| Crystal | System | Theory | Remark | Ru 3d5/2 binding energy shift relative to the substrate peak [eV] |
|---|---|---|---|---|
| clean RuAl(110) slab | surface Ru atom (bonded to 6 Al and 4 Ru, and to N of the adsorbate; 0.1 Å above the adsorbate-free surface's top heavy atom; one of 2 alike) beside intact adsorbed benzotriazole, coverage 1.00 per nm² | PBEsol ΔSCF on r²SCAN+rVV10 geometries | its lab check passed, but had no case like this | 0.17 |